First-principles data

When Mo(CO)6 adsorbed on a full inhibitor layer of ethanol (bound by EtOH → C2H5O* + ½ H2; 6.7 per nm²), less one molecule per cell, on bare TiN(100) surface (A = 1.78 nm² per cell) is calculated with rev-vdW-DF2//r2SCAN+rVV10 (remark: not checked against measurements), the molecular adsorption energy (negative if bound) is -0.45 eV.
We ran HSE06-D3(BJ)//r2SCAN+rVV10 on GeCl4 adsorbed on Cl/Si0.5Ge0.5(100)-(2×1) (two Cl per dimer, one on each atom) (A = 1.22 nm² per cell) (remark: not checked against measurements; one random arrangement of the alloy) and found that its molecular adsorption energy (negative if bound) is -0.38 eV.